## magnesium cadmium zinc oxide Mg₂Cd₂Zn₃O₇ in R3m, rhombohedral, neutral Mg vacancy (site 1 of 2), 42-atom cell, from the pure elements
GGA-PBEsol results
ΔEf: 8.11 eV

## La-Rh-Au-Ga compound La₂Rh₃AuGa₄ in P4̄m2, tetragonal, neutral H interstitial defect, 30-atom cell, from the pure elements
r2SCAN+SOC results
remark: doubtful: it includes the strain energy of another functional's geometry
ΔEf: -0.04 eV

## manganese nickel phosphide MnNi₅P in P4/mmm, tetragonal, neutral antisite Ni on the P sublattice, 28-atom cell, from the pure elements
HSE06 results
remark: doubtful: it includes the strain energy of another functional's geometry
ΔEf: 3.56 eV

## Ta-Ru-Rh compound TaRuRh₂ in P4/mmm, tetragonal, neutral H interstitial defect, 32-atom cell, from the pure elements
HSE06 results
remark: doubtful: it includes the strain energy of another functional's geometry
ΔEf: -0.47 eV

## Zr₃PtNiAuZn₃ in P3, trigonal, neutral antisite Au on the Zn sublattice, 27-atom cell, from the pure elements
GGA-PBEsol results
ΔEf: -0.09 eV

## silver nickel fluoride Ag₆NiF₈ in R3̄, rhombohedral, neutral He interstitial defect, 30-atom cell, from the pure elements
r²SCAN results
remark: doubtful: it includes the strain energy of another functional's geometry
ΔEf: 0.51 eV

## cadmium mercury telluride CdHg₅Te₆ in P1, triclinic, neutral antisite Hg on the Te sublattice (site 6 of 6), 24-atom cell, from the pure elements
HSE06 results
remark: doubtful: it includes the strain energy of another functional's geometry
ΔEf: 1.67 eV

## V-Ru-Ir compound V₂Ru₃Ir₃ in Pm, monoclinic, neutral antisite Ru on the vanadium sublattice (site 1 of 2), 32-atom cell, from the pure elements
GGA-PBEsol results
ΔEf: 0.69 eV

## Sr₂Fe₃O₃S₂ in Pbam, orthorhombic, neutral Sr vacancy, 40-atom cell, from the pure elements
GGA-PBEsol results
ΔEf: 3.97 eV

## barium aluminum telluride Ba₂AlTe₄ in P2₁/m, monoclinic, neutral Ba vacancy (8-fold site), 28-atom cell, from the pure elements
MACE-MPA-0 (machine-learned potential) results
remark: doubtful: the cells may differ in a second way, such as a distortion that only some of them made, so their differences needn't come from the stated change
ΔEf: 4.37 eV

## NbCl2I2 in Immm, neutral I-on-Cl antisite, 40-atom cell, from the pure elements
r2SCAN+D3(BJ) results
ΔEf: 1.15 eV

## Co-Pt-Ni-Al compound CoPtNi₃Al₅ in P4mm, tetragonal, neutral Al vacancy (site 5 of 5), 40-atom cell, from the pure elements
r²SCAN results
ΔEf: 2.75 eV

## calcium cobalt rhodium oxide Ca₃CoRhO₆ in R3̄c, rhombohedral, neutral Co vacancy, 44-atom cell, from the pure elements
GGA-PBEsol results
remark: doubtful: the run may have ended in a false, metastable or unconverged electronic or spin state
ΔEf: 1.25 eV

## TiMo3 in Cmmm, neutral Mo vacancy (next to 6 Mo and 2 Ti), 36-atom cell, Mo-rich
HSE06 results
remark: doubtful: it includes the strain energy of another functional's geometry
ΔEf: 4.03 eV

## Ta-Cr-Mn-Al compound Ta₂CrMn₈Al in P3m1, trigonal, neutral Mn vacancy (next to 6 Mn), 36-atom cell, from the pure elements
GGA-PBEsol results
ΔEf: 2.52 eV

## Zr2PtPdGa2 in P-6m2, neutral Pt-on-Zr antisite, 36-atom cell, from the pure elements
PET-OMat-S (machine-learned potential) results
ΔEf: 1.17 eV